According to r2SCAN meta-GGA, orthorhombic NbRh5Pt6 (space group Immm, orthorhombic) has a resistivity times mean free path along worst axis of 10.4 ×10⁻¹⁶ Ω m².